First-principles data

[r2SCAN+rVV10] S-vacancy–2H complex near the interface of an amorphous HfO2 overlayer on monolayer MoS2, 1.5 Å into the monolayer MoS2 from interface 1 (remark: one site in one model; a nearby site is lower; a lower state of another sort isn't counted; a broken-symmetry spin state; its depth differs with its charge; not checked against measurements): binding energy (positive if bound) relative to 2 separate atoms of interstitial H 0.2 Å into the amorphous HfO2 (Fermi level at the CBM of monolayer MoS2) = 0.07 eV